First-principles data

the gas-phase reaction SiEtCl3 → SiHCl3 + C2H4 was studied in PBE0-D3(BJ) (remark: not checked against measurements), where its one-step enthalpy of the transition state relative to the reactants at 298 K equals 343.3 kJ mol⁻¹ and its activation entropy ΔS‡ at T = 298 K and p = 1 bar for a single step equals -12 J/(mol K).
Within r2SCAN-D4//ωB97X-D3(BJ), gaseous Ru(NH2)2 (name: diamidoruthenium) (remark: not checked against measurements; a ground state's spin is unsure; a structure keeps a stray imaginary mode) is found to have an AEA of 1.02 eV.
An O atom (bonded to 2 Ga and 1 Zn at 1.82 to 1.95 Å) in low-density a-InGaZnO4 (ρ = 4.75 g/cm³) (defect-free, quenched sample 2) was studied in LAK on r2SCAN geometries (remark: such values missed their lab check; a learned potential made the glass), where its ¹⁷O quadrupole coupling C_Q (eQV_zz/h) equals 4.81 MHz.
An O atom (bonded to 1 In, 1 Ga and 2 Zn; 3.00 Å from the defect) at an O vacancy holding two H (charge +2; as one H on metal and a hydroxyl; the missing O was bonded to 1 Ga and 2 Zn; nearest metals Ga at 1.8 Å, Zn at 1.9 Å, Zn at 2.9 Å, Ga at 3.3 Å and Zn at 3.4 Å) in amorphous 1:1:4 indium-gallium-zinc oxide was studied in r²SCAN (remark: not checked against measurements; a learned potential made the glass; without the cell's charged background, about 0.2 eV higher per unit of positive charge; with the core hole its sign may differ), where its initial-state oxygen 1s core-electron binding energy minus its mean value in the film without defects equals 0.88 eV and its O 1s binding energy shift in the initial-state approximation, relative to the same atom without the defect equals 0.13 eV.
H at an interstitial site in a-In2O3 (180-atom sample no. 5, Fermi level at the conduction band minimum, against ½H2) was studied in r²SCAN (remark: a learned potential made the glass; not checked against measurements; the trap may ionise in a larger cell), where its formation energy at the energetically preferred site for a hydroxyl beside a pair of trapped electrons, net charge -1 equals 0.62 eV.
Within r2SCAN+rVV10, an O atom (in O2; bonded to O, and to Si of the surface) of reacted O2 (turned into CH3O2 (with CH3 from the slab, on Si)) on amorphous SiO2 with 4.1 Si-CH3 per nm² (coverage 0.69 per nm²) (remark: one small patch, and a learned potential made the glass; other products may be lower) is found to have an O–O bond length of 1.47 Å, a d(O–Si_surf) of 1.66 Å and a height above the topmost non-hydrogen atom of the adsorbate-free surface of -0.3 Å.
The etch step (*Ge)3GeCl + H2O(g) → (*Ge)3Ge(OH) + HCl(g) (H2O replacing Cl) on (111)-oriented germanium in which every top surface atom carries one Cl atom (1.25 nm² cell) was studied in HSE06-D3(BJ)//r2SCAN+rVV10 with a ωB97M-V cluster correction (remark: not checked against measurements), where its binding energy of the reactant to the surface (negative if bound) equals -0.11 eV, its relative energy of the separated products (separated reactants = 0) equals 0.57 eV, its reaction energy from separated reactants to adsorbed products equals 0.32 eV and its energy required to desorb the volatile reaction product equals 0.25 eV.
Within r²SCAN, an H atom in an interstitial position near the boundary between orthorhombic Hf0.5Zr0.5O2(100) and amorphous SiO2 (4.0 Å into the orthorhombic Hf0.5Zr0.5O2 from interface 2, bonded to 1 O at charge +1, bonded to 2 Hf + 1 Zr at charge -1) (remark: one site in one model; a metastable level in HSE06; the H stays a proton, with its electrons on the stack's own atoms; the same calculation in HSE06 missed its lab check) is found to have a (+1/0) charge transition level above the VBM of orthorhombic Hf0.5Zr0.5O2 of 4.15 eV and a (0/-1) charge transition level above the VBM of orthorhombic Hf0.5Zr0.5O2 of 2.16 eV.
the aqueous species Zn(OH)3(H2O)⁻ (distorted tetrahedral, singlet) was studied in B3LYP-D4/C-PCM with no outer waters, where its Zn–OH distance equals 1.944 Å and its Zn–O(water) bond distance equals 2.237 Å.
Within TASK on r2SCAN geometries, GaN (P63mc) with Be on 2.08% of the Ga sites (9.2×10²⁰ cm⁻³) (periodic array of neutral dopants, at the undoped r2SCAN lattice, no spin-orbit coupling) (remark: the same calculation in HSE06 missed its lab check) is found to have a rigid-band c-axis hole optical mass of the dopant-free host at the same carrier concentration of 1.43 mₑ and a m_opt,⊥c of the pristine host under rigid-band hole doping to the same carrier concentration of 1.40 mₑ.
O-deficient monoclinic ZrO2 (P21/c) with 4.69% of O sites vacant and uncompensated (stress-free, Zr32O61 cell) was studied in r2SCAN+rVV10 (remark: not checked against measurements), where its total energy difference with respect to the polar Pca2_1 polymorph equals -24.6 meV per formula unit.
Within CCSD(T)//ωB97X-D3(BJ), the gas-phase electron-impact dissociative ionization Pd(allyl) + e⁻ → Pd⁺ + allyl + 2e⁻ (remark: not checked against measurements) is found to have a thermochemical reaction threshold ΔE(0 K) of 9.99 eV.
the gas-phase reaction BiH2(NCO) → BiH + HNCO was studied in r2SCAN-D4//PBE0-D3(BJ) (remark: not checked against measurements; the products need a change of spin), where its one-step enthalpy of the transition state relative to the reactants at 298 K equals 141.8 kJ mol⁻¹.
Within HSE06-D3(BJ)//r2SCAN+rVV10, the reaction Si-H* + SnCl4 → Si-Cl* + SnHCl3 on (110)-oriented silicon terminated with one hydrogen per topmost surface atom (1.25 nm² cell) (remark: r2SCAN+rVV10 missed its lab check on barriers) is found to have an Ea from the adsorbed state of 1.40 eV and a ΔE‡ relative to the separated reactants of 0.91 eV.
Br adsorbed on clean Ru(0001), coverage 11.9 nm⁻² (0.76 nm² cell) was studied in r2SCAN+rVV10 (remark: a rebuilt layer, which a real surface needn't reach), where its back bonds broken per computational cell equals 9.
Within HSE06 on r2SCAN geometries, a Zn atom (bonded to 4 O at 1.89 to 2.04 Å) in amorphous Ga-Zn oxide (Ga:Zn = 1:2) (defect-free, quenched sample 1) (remark: such values missed their lab check; a learned potential made the glass) is found to have a ⁶⁷Zn quadrupolar coupling constant C_Q of 22.8 MHz.